DFT results

## rubidium palladium hydride Rb₂PdH₆ in Fm3̄m, neutral hydrogen vacancy defect (Vac_{H}), 36-atom host supercell
r2SCAN results
mean outward NN displacement Δr around the defect: 0.018 Å
largest displacement magnitude among host-lattice atoms: 0.046 Å

## Fe₃GaSn₂ intermetallic in P6/mmm, neutral tin on the gallium site (Sn_{Ga}), 36-atom host supercell
r2SCAN results
mean outward NN displacement Δr around the defect: 0.047 Å
largest displacement magnitude among host-lattice atoms: 0.047 Å